1. bare CoSi2(111), ending in a Si-Co-Si trilayer, N atom (bonded to 2 H and C, and to Si of the surface) of intact adsorbed aniline, coverage 0.91 per nm²: PBEsol ΔSCF on r2SCAN+rVV10 geometries (remark: not checked against measurements) core-level N 1s binding-energy shift (relative to N bonded to 2 H and C in gaseous aniline, after adding the adsorbate-free surface's work function) 0.85 eV
2. pristine Ru(0001), reaction HfCpCl3 → C5H4Cl3Hf* + H* (by C-H scission; HfCpCl3 = trichloro(cyclopentadienyl)hafnium), 1.01 nm² cell: r2SCAN+rVV10 (remark: this method missed its lab check on barriers; the adsorbed molecule has a nearly broken bond) E_a from the adsorbed state 1.04 eV
3. amorphous SiO2 with 1.4 free OH per nm², etch step (*O)2SiF2 + HF(g) + HF(g) → (*O)SiF3 + *OH + HF(g) (HF breaking the Si-O back bond, with a second HF as the proton's relay; once the site has reacted with 1 HF), at the Si that starts bonded to F at 1.58, F at 1.58, O at 1.59 and O at 1.60 Å, whose 1.60 Å bond breaks, 1.45 nm² cell: r2SCAN+rVV10 (remark: one patch of a glass that a learned potential made; one site of one small amorphous model; the surface is metastable, as it has a lower form) final-state length of the newly formed Si–F bond 1.57 Å, final-state length of the newly formed O–H bond 0.96 Å
4. gas-phase dissociation MoO2Cl(OtBu)⁻ → MoOCl(OtBu)⁻ + O: ωB97M-V//ωB97X-D3(BJ) (remark: not checked against measurements; far from the other functionals) D(0 K) 6.49 eV
5. tetragonal Mo₂N (I4₁/amd), r2SCAN structure: r2SCAN meta-GGA (remark: the lattice has imaginary phonons at 295 K in one or more functionals) (ρ₀λ)_a, constant mean free path 7.86 ×10⁻¹⁶ Ω m², resistivity–mean free path product for transport along c, constant-λ approximation 8.86 ×10⁻¹⁶ Ω m², ρλ product (constant mean free path, from the direction-averaged conductivity) 8.17 ×10⁻¹⁶ Ω m²
6. SiO₂ on the Si₃N₄ substrate in model 2, Si atom (bonded to 1 O at 1.64 Å and 3 N at 1.74 to 1.81 Å; 0.9 Å into the amorphous Si3N4 from the interface) in a stack: HSE06 ΔSCF (remark: atoms' shifts narrowly missed their lab check; one small model of the interface; the frozen core made Si's shifts 12% too large in test molecules) ΔE_B(Si 2p) referenced to the average line position inside the a-Si₃N₄ layer 1.01 eV
7. WSe₂–MoSe₂–WSe₂ trilayer slab with atomic planes in the sequence AbA BcB AbA, sites lettered from the bottom, anions in capitals, strained to a common lattice: HSE06 on r2SCAN+rVV10 geometries (remark: not checked against measurements) projected weight of the lowest-energy conduction band state on layer 2 from the bottom 100 %, projected weight of the lowest-energy conduction band state on layer 3 from the bottom 0.00 %
8. perovskite-phase SrTiO₃ with Hf occupying 1 of the Ti sites in 4 formula units, stress-free: r2SCAN+rVV10 (remark: not checked against measurements) total energy minus the combined energy of 0.75 SrTiO₃ and 0.25 SrHfO₃, each in the perovskite structure 51.5 meV per formula unit
9. isolated zirconium atom on a free-standing hexagonal BN monolayer with a divacancy: r2SCAN+rVV10 (remark: this method missed its lab check) binding energy at the global-minimum site with respect to the free atom, positive if bound 9.26 eV, most favourable site energy per Zr atom relative to bulk Zr -3.31 eV, relative energy of the deepest site (zero: adatom on pristine sheet) -8.25 eV
10. the reaction CH3OH* + F* → CH3O* + HF* on Mo(111): harmonic transition-state theory on RPBE//rev-vdW-DF2 log10 of the reverse rate coefficient in s⁻¹ per surface site at 300 °C, for unit coverages of the reacting species 11.7
11. SiHCl₂(ads) on Si-terminated MoSi₂(112), tetragonal phase: rev-vdW-DF2 (remark: this method missed its lab check; some starts fell apart, so it may be short-lived) energy of formation from HCl(g), SiH₄(g) and H₂(g) -2.61 eV
12. rock salt GaN with Lu on 50% of the cation sites, stress-free, one quasi-random Ga24Lu24N48 cell: r2SCAN+rVV10 (remark: not checked against measurements) lattice parameter a 4.531 Å
13. wurtzite AlN with Mg on 25% of the cation sites and Hf on 25% of the cation sites, stress-free, one quasi-random Al24Mg12Hf12N48 cell: r2SCAN+rVV10 average Z*_Born(Al) for directions perpendicular to c 2.65 e, mean BEC of Al along c 2.78 e, average Z*_Born(Mg) for directions perpendicular to c 1.88 e, mean BEC of Mg along c 2.03 e, average Z*_Born(Hf) for directions perpendicular to c 3.54 e, mean BEC of Hf along c 4.13 e
14. α-quartz GeO₂ (P3₁21), Si(Ge) center, in its lowest form at each charge: r2SCAN meta-GGA (remark: not checked against measurements) defect relaxation volume for q = 0 -3.3 Å³, rate of change of formation energy with (001) in-plane biaxial tensile strain at charge 0 4 meV/%, strain derivative of the defect formation energy for uniaxial stress along [100] (tensile strain positive), charge state 0, minimum over defect orientations -2 meV/%, strain derivative of the defect formation energy for uniaxial stress along [100] (tensile strain positive), charge state 0, maximum over defect orientations 3 meV/%
15. amorphous InGaZnO4 with 6.9 OH per nm², In atom (bonded to 3 C, and to O of the surface) of intact adsorbed InEt3, coverage 0.86 per nm²: r2SCAN+rVV10 (remark: one small patch, and a learned potential made the glass; the surface is metastable, as it has a lower form) shortest In–C bond length 2.20 Å, longest In–C bond length 2.21 Å, r(In_ads–O_surf) 2.29 Å, Δz above the uppermost heavy atom of the adsorbate-free surface 1.9 Å
16. substrate-free HfO₂ film 8 cation layers thick, cut parallel to the (100) plane of the tetragonal P42/nmc crystal, indexed on a 3.6 × 3.6 × 5.2 Å cell, with 5 H2O taken up on each face per 37 Å² cell: r2SCAN on r2SCAN+rVV10 geometries (remark: not checked against measurements) parent-crystal ΔE vs. bulk monoclinic (P21/c) 147.5 meV per cation
17. dissociative ionization of gas-phase MoOF₄ by electron impact to give MoF₄⁺ + O + 2e⁻: CCSD(T)//ωB97X-D3(BJ) (remark: not checked against measurements; some of this molecule's thresholds have a large triples correction) 0 K thermochemical threshold energy 15.54 eV
18. gaseous Ru(EtCp)(CO)2, name: dicarbonyl(ethylcyclopentadienyl)ruthenium: ωB97M-V//ωB97X-D3(BJ) ruthenium 4d content of the orbital vacated by vertical electron removal 42 %, carbon 2p content of the orbital vacated by vertical electron removal 40 %, ruthenium 5s content of the orbital vacated by vertical electron removal 7 %, oxygen 2p content of the orbital vacated by vertical electron removal 7 %, RMS radius of the orbital vacated by vertical ionization 1.9 Å
19. the aqueous cleavage of the Si-O bond of Si(OH)3-OAl(OH)3⁻ (a cluster model of a silicate of Al) by HF with H3O⁺, 3 further explicit waters, etchant at 1 mol/L, its parts already together, associative path: LC-ωPBE-D3(BJ)/SMD//B3LYP-D4 (remark: this method missed its lab check; the metal has fewer neighbors than in many solids, so may react far more easily than its film; the metal may hold too few waters; forms with a further bridge, which can be much lower, were left out) effective activation Gibbs energy at 25 °C (maximum rise above the lowest preceding minimum, reactants included) 56.3 kJ mol⁻¹, per-bond log10 TST rate (rate in s⁻¹) for 1 M preassociated etchant at T = 25 °C 2.9
20. AlSb (F-43m), O on Sb's site: DD-RSH-CAM (remark: spin-orbit coupling matters here, and is left out; this method missed its lab check) charge-state transition level (+/-) referenced to the VBM 0.70 eV, charge-state transition level (+/-) under the CBM 1.09 eV
21. *(CH₃)₃CNH₂ → *(CH₃)₃CNH + *H over W(110): optB88-vdW//rev-vdW-DF2 (remark: not checked against measurements) ΔE_rxn (species adsorbed separately) -0.81 eV
22. gaseous Mg(NMe2)2, name: bis(dimethylamido)magnesium: PBE0-D3(BJ)//ωB97X-D3(BJ) (remark: not checked against measurements) IP_vert 7.01 eV, adiabatic ionisation energy 7.01 eV, adiabatic EA 0.60 eV, VDE of the anion 1.18 eV
23. Si (Fd-3m), interstitial La at the Lomer edge dislocation, Burgers vector 1/2⟨110⟩, line along ⟨110⟩, glide plane (001), core structure: 5/7 ring, one defect per 15.4 Å of line: HSE06 on r2SCAN geometries (remark: the same calculation in r2SCAN missed its lab check; the clean core has a lower form, which was corrected for; the crystal between the cell's cores is strongly sheared) E_b to the dislocation (E_b > 0 attractive), E_F − E_VBM = 0.23 eV 3.99 eV, E_b to the dislocation (E_b > 0 attractive), E_F − E_VBM = 0.93 eV 4.03 eV
24. Ir(111)-(2×2) with 0.25 ML of O in fcc sites, F atom (bonded to C) of intact adsorbed CF, coverage 0.98 per nm²: PBEsol ΔSCF on r2SCAN+rVV10 geometries (remark: not checked against measurements; at best metastable, as a reacted form is lower; a bond of the surface opens) F 1s binding energy shift relative to F bonded to H in gas-phase HF (work function of the adsorbate-free surface added) -2.49 eV